First-principles data

Crystal	Space group	System	Theory	Remark	Result
Ta3GaC	Pm-3m	-	r²SCAN	-	net magnetic moment 0.27 μB per atom
monoclinic InS4Sn2 (40-1) surface	C2/m	-	r2SCAN+rVV10	perhaps lowered by a distortion	surface energy 0.19 J/m²
La3YO6	Ia-3	gap: HSE06, wavelength: 589, thickness: 500	r2SCAN with independent particles and HSE06's gap, where absorption reaches 1 per μm	by direct transitions alone, 0.44 eV above the indirect gap	photon energy at which absorption reaches 1 per μm 4.99 eV
KBa2O	Cmme	-	r²SCAN	-	phonon-limited resistivity at 300 K along the best direction 20.69 μΩ cm